[rev-vdW-DF2] α-cristobalite SiO2(101) with 4.9 single silanols per nm², band of the O-H stretch of hydrogen-bonded OH bonded to Si (the higher in wavenumber of 2 such; one mode per cell) at the reacting site after the step O-H* + Mo(NtBu)2(NMe2)2 → O-Mo(NtBu)2(NMe2)* + HNMe2, 1.6 nm² cell (remark: not checked against measurements; the product may have lower forms): infrared intensity per cell for polarization perpendicular to the surface = 16 km/mol
[DFT (PBEsol)] H-passivated Si(001)-2×1, band of the twist of GeH2 bonded to two Si (mixed with the wag of GeH2 bonded to two Si; one mode per cell) at the reacting site before the step H* + H* → H2(g) (with one atom from each of two neighbouring top atoms that aren't dimerised (SiH-H and GeH-H); each site atom also has an outer H), 2.4 nm² cell (remark: not checked against measurements; rough, from few k-points): sum of the two in-plane components of the infrared intensity per cell = 230 km/mol